Calculated properties

Within RPBE//rev-vdW-DF2, Ru(OH)* → RuO* + H* on Ru(10-11) (remark: this method puts whole depositions too far uphill) is found to have an energy change of the surface reaction, each species adsorbed on its own of 0.17 eV.